Simulation summary

| crystal | system | functional | remark | ΔBE(C 1s) relative to C bound to 3 H and N in TDMASn vapor [eV] |
|---|---|---|---|---|
| (101) surface of α-cristobalite SiO2 bearing 2.4 trimethylsiloxy and 2.4 OH groups per square nanometer | C atom (in C4H12N2Sn, which has no bond to the surface; bonded to 3 H and N; one of 4 alike) of reacted Sn(NMe2)4 (split into C4H12N2Sn (with no bond to the surface), C2H6N (on Si) and C3H9N (with CH3 from the slab, with no bond to the surface)), surface coverage 0.61 nm⁻² | PBEsol ΔSCF on r²SCAN+rVV10 geometries | not checked against measurements; one of several forms of this termination; other products may be lower | -1.09 |